Calculated properties

crystal; symmetry; theory; result; expt.
TiNb2GeC2; P63/mmc; r2SCAN; "ρ 7.10 g cm⁻³; energy above the lowest-energy combination of other phases 16 meV atom⁻¹; energy of cohesion 6.83 eV/atom; density of states at the Fermi level 0.41 per eV per atom"; -
Ni₂H₃; P3̄m1; r2SCAN; "ρ 6.94 g cm⁻³; energy above the lowest-energy combination of other phases 44 meV atom⁻¹; energy of cohesion 3.23 eV/atom; density of states at the Fermi level 0.23 per eV per atom"; -
Os4AlSi3; Im-3m; r2SCAN; "ρ 14.19 g cm⁻³; energy above the lowest-energy combination of other phases 17 meV atom⁻¹; energy of cohesion 6.66 eV/atom; density of states at the Fermi level 0.29 per eV per atom"; -
SrRhSi2; Cmcm; r2SCAN; "ρ 5.24 g cm⁻³; energy above the lowest-energy combination of other phases 53 meV atom⁻¹; energy of cohesion 4.86 eV/atom; density of states at the Fermi level 0.41 per eV per atom"; -
GaAuS₂; R3̄m; r²SCAN+rVV10; "ρ 6.92 g cm⁻³; energy of cohesion 3.74 eV/atom"; -
NaN₃ (sodium azide); P4/mbm; r2SCAN; "ρ 2.08 g cm⁻³; energy above the lowest-energy combination of other phases 56 meV atom⁻¹; energy of cohesion 3.93 eV/atom"; NaN3 (R-3m): density = 1.8 g/cm³
TaSnS₂; P6₃/mmc; r²SCAN+rVV10; "ρ 7.28 g cm⁻³; energy above the lowest-energy combination of other phases -19 meV atom⁻¹; energy of cohesion 5.46 eV/atom; density of states at the Fermi level 0.24 per eV per atom"; density = 7.31 g/cm³ (density from cell, neutron powder diffraction)
half-Heusler lithium zinc antimonide; -; r²SCAN+rVV10; "ρ 5.12 g cm⁻³; energy above the lowest-energy combination of other phases 15 meV atom⁻¹; energy of cohesion 2.46 eV/atom"; LiZnSb (GaGeLi type, P63mc): density = 5.222 g/cm³
Bi₇PdNa₈Sb₂; Cmmm; r²SCAN+rVV10; "ρ 6.94 g cm⁻³; energy above the lowest-energy combination of other phases 42 meV atom⁻¹; energy of cohesion 2.41 eV/atom; density of states at the Fermi level 0.34 per eV per atom"; -
Sn₄Nb₂Sb; P4/mbm; r2SCAN; "ρ 8.14 g cm⁻³; energy above the lowest-energy combination of other phases 367 meV atom⁻¹; energy of cohesion 3.85 eV/atom; density of states at the Fermi level 0.78 per eV per atom"; -
TiSiTe; I4/mmm; r²SCAN+rVV10; "ρ 5.48 g cm⁻³; energy above the lowest-energy combination of other phases 102 meV atom⁻¹; energy of cohesion 4.68 eV/atom; density of states at the Fermi level 0.16 per eV per atom"; -
BaSbO₃; R3̄; r2SCAN; "ρ 6.68 g cm⁻³; energy above the lowest-energy combination of other phases 69 meV atom⁻¹; energy of cohesion 4.82 eV/atom"; -
Al₂LiNa₅F₁₂; R3; r2SCAN; "ρ 2.99 g cm⁻³; energy above the lowest-energy combination of other phases 17 meV atom⁻¹; energy of cohesion 4.64 eV/atom"; -
GaCsTe₂; I4̄m2; r²SCAN+rVV10; "ρ 5.29 g cm⁻³; energy of cohesion 3.02 eV/atom"; -
Bi₂Sr₂ICl; P2₁/m; rev-vdW-DF2; "ρ 6.40 g cm⁻³; density of states at the Fermi level 0.295 per eV per atom"; -
Sn₃AgSbTe₅; R3m; r2SCAN; "ρ 6.55 g cm⁻³; energy above the lowest-energy combination of other phases 17 meV atom⁻¹; energy of cohesion 2.84 eV/atom"; -